{"compound": "Ba6Pd2Zn", "system": "(11-20)-oriented film, about 8 Å thick (on the ordered crystal's own axes)", "method": "vdW-DF3-opt2", "work function φ [eV]": 2.5}
{"compound": "Al5P3AsSb", "space_group": "R3m, #160", "method": "MACE-MPA-0 (machine-learned potential)", "formation enthalpy [eV per atom]": -0.5}
{"compound": "Mg2Fe3P", "space_group": "R-3m, #166", "system": "neutral phosphorus vacancy (V_P), 24-atom cell", "method": "LDA", "remark": "not the ground state", "near-Fermi-level density of states (DOS, window half-width ≈ 0.4 eV) [states/eV per atom]": 0.989, "spin polarisation in the vicinity of the Fermi level [%]": -39.08, "total spin magnetic moment of the cell [μB]": 20.85, "largest local spin magnetic moment μ_spin [μB]": 1.989}
{"compound": "In6Ga2P3As5", "space_group": "P1, #1", "system": "neutral phosphorus vacancy (V_P) (next to 2 Ga and 2 In), 32-atom cell, from the pure elements", "method": "HSE06", "remark": "doubtful: it includes the strain energy of another functional's geometry", "defect formation enthalpy ΔHf [eV]": 3.1}
{"compound": "NaCuZrTe3(001)", "space_group": "Pnma, #62", "system": "10.8 Å film", "method": "HSE06", "ionization potential (IP) [eV]": 5.0}
{"compound": "VSnS4", "space_group": "Imma, #74", "system": "neutral tin vacancy (Vac_Sn), 36-atom cell", "method": "LDA", "near-Fermi-level density of states (DOS, window half-width ≈ 0.4 eV) [states/eV per atom]": 0.511, "spin polarisation in the vicinity of the Fermi level [%]": 18.37, "total spin magnetic moment of the cell [μB]": 1.312, "largest local spin magnetic moment μ_spin [μB]": 0.710}
{"compound": "Ag3SnSe3", "space_group": "R-3, #148", "method": "HSE06", "near-Fermi-level density of states (DOS, window half-width ≈ 0.4 eV) [states/eV per atom]": 0.251}
{"compound": "MgCdHg2Se4", "space_group": "I-42m", "system": "Bi substituting for Hg, 25% Bi", "method": "PBEsol", "computed largest energy gap near the Fermi level [eV]": 0.406, "computed occupied-unoccupied gap [eV]": 0.000}